Computed values

## HoTe(100) deposited on YPd3(100)
r2SCAN+rVV10 results
ideal work of separation (W_sep): 2.52 J m⁻²
d_min (film–substrate): 2.50 Å
V_CPD: -1.44 eV

## monolayer WSi2N4 on VN(100)
r2SCAN+rVV10 results
work of adhesion W_adh for rigid separation: 0.437 J m⁻²
interfacial separation d_int: 3.22 Å
WF of the contact: 3.79 eV
shift of the vacuum level caused by the 2D overlayer: -0.248 eV